Computed values

compound  case  method  remark  Cu 2p3/2 core-level binding energy (CLBE, Fermi-level reference, aligned to one measured peak) [eV]  ΔBE(Cu 2p3/2) vs. the substrate peak [eV]
uncovered (110) face of copper  surface Cu atom (bonded to 7 Cu, and to Cl of the adsorbate; 0.1 Å above the adsorbate-free surface's top heavy atom; one of 2 alike) beside the adsorbed product of the step SiH2Cl2 → SiH2Cl* + Cl*, coverage 0.93 per nm²  PBEsol ΔSCF on r2SCAN+rVV10 geometries  its lab check passed, but had no case like this; the product may have lower forms  932.39  -0.42